First-principles data

Q: What does r²SCAN+rVV10 give for Ta(100)/YF3(010), fit 2 (remark: this method failed a lab check: work of separation)?
A: The work of separation is 0.914 J/m2.

Task: estimate the r²SCAN+rVV10 result for Mo(110)/Ca3WO6(010) (remark: this method failed a lab check: work of separation).
Answer: work of separation 2.08 J/m2

Q: What does r²SCAN+rVV10 give for Al(111)/Bi2Ru2O7(111)?
A: The work of separation is 3.37 J/m2 and the shortest distance across the interface is 1.84 angstrom.

Q: What does r²SCAN+rVV10 give for BaMoO3(100)/VN(100), fit 2?
A: The work of separation is 1.78 J/m2, the shortest distance across the interface is 1.99 angstrom and the Φ(BaMoO3) − Φ(VN) is -0.403 eV.

Task: estimate the r²SCAN+rVV10 result for Te3SeO8(001)/ZnSiN2(100).
Answer: work of separation 1.13 J/m2, shortest distance across the interface 1.67 angstrom and interface dipole -1.27 eV

Q: What does r²SCAN+rVV10 give for Fm-3m YH2(110) on Pm-3m SrTiO3(100) (remark: this method failed a lab check: work of separation)?
A: The work of separation is 1.69 J/m2.

Q: What does r²SCAN+rVV10 give for LiRhO2(10-14)/NbFeSb(110), fit 2?
A: The work of separation is 2.81 J/m2, the shortest distance across the interface is 1.99 angstrom and the interface dipole is -0.0550 eV.

Task: estimate the r²SCAN+rVV10 result for Fm-3m CaO(100) on Fd-3m Ge(110), fit 2.
Answer: work of separation 0.642 J/m2, shortest distance across the interface 1.88 angstrom and interface dipole -1.96 eV

Q: What does r²SCAN+rVV10 give for P213 PtAl(110) on Pnma SrZrO3(001) (remark: this method failed a lab check: work of separation)?
A: The work of separation is 1.97 J/m2.

Task: estimate the r²SCAN+rVV10 result for NbGe2(10-10)/tetragonal BaTiO3(110) (remark: this method failed a lab check: work of separation).
Answer: work of separation 1.63 J/m2

Q: What does r²SCAN+rVV10 give for BeO(10-10)/SrO(100)?
A: The work of separation is 0.801 J/m2, the shortest distance across the interface is 1.64 angstrom and the interface dipole is 2.29 eV.

Task: estimate the r²SCAN+rVV10 result for Fd-3m Lu2Ti2O7(110) on F-43m GaAs(110).
Answer: work of separation 0.467 J/m2, shortest distance across the interface 1.90 angstrom and interface dipole -1.68 eV

Task: estimate the r²SCAN+rVV10 result for Amm2 BaTiO3(010) on P21/m TiS3(001).
Answer: work of separation 0.327 J/m2, shortest distance across the interface 2.79 angstrom and interface dipole 0.0782 eV

Task: estimate the r²SCAN+rVV10 result for La2O2Te(103)/NaBr(110).
Answer: work of separation 0.549 J/m2, shortest distance across the interface 2.34 angstrom and interface dipole 0.345 eV

Task: estimate the r²SCAN+rVV10 result for SnO2(110)/TiO2(100) (P42/mnm), fit 2.
Answer: work of separation 1.52 J/m2, shortest distance across the interface 1.77 angstrom and interface dipole -0.135 eV

Q: What does r²SCAN+rVV10 give for Im-3m Na(110) on R-3m GeSb2Te4(0001) (remark: this method failed a lab check: work of separation)?
A: The work of separation is 0.689 J/m2.

Q: What does r²SCAN+rVV10 give for MoN(11-20)/K2Te(111) (remark: this method failed a lab check: work of separation)?
A: The work of separation is 0.953 J/m2.

Q: What does r²SCAN+rVV10 give for CuZn(110) on ThO2(111) (fluorite structure) (remark: this method failed a lab check: a work of adhesion's change between two substrates)?
A: The work of separation is 0.750 J/m2, the adhesion energy Wad (capped at twice the metal's surface energy) is 0.749 J/m2 and the equilibrium contact angle is 122 °.

Task: estimate the r²SCAN+rVV10 result for ThO2(111)/BaF2(111).
Answer: work of separation 0.465 J/m2, shortest distance across the interface 2.39 angstrom and interface dipole 0.893 eV

Task: estimate the r²SCAN+rVV10 result for ErSb(100)/Mo3B2(100).
Answer: work of separation 2.70 J/m2, shortest distance across the interface 2.41 angstrom and Φ(ErSb) − Φ(Mo3B2) -0.423 eV

Task: estimate the r²SCAN+rVV10 result for Ti(10-11)/MgMoN2(10-10), fit 2 (remark: this method failed a lab check: work of separation).
Answer: work of separation 3.86 J/m2

Q: What does r²SCAN+rVV10 give for HfGeO4(001)/OsSi(100)?
A: The work of separation is 1.48 J/m2, the shortest distance across the interface is 1.85 angstrom and the interface dipole is -0.553 eV.

Task: estimate the r²SCAN+rVV10 result for R-3m Bi2GeTe4(0001) on Pnma GeS(100).
Answer: work of separation 0.324 J/m2, shortest distance across the interface 3.72 angstrom and interface dipole 0.0206 eV

Task: estimate the r²SCAN+rVV10 result for a CoAl(110)/SrF2(111) stack (remark: this method failed a lab check: a work of adhesion's change between two substrates).
Answer: work of separation 0.440 J/m2, adhesion energy Wad (capped at twice the metal's surface energy) 0.442 J/m2 and equilibrium contact angle 147 °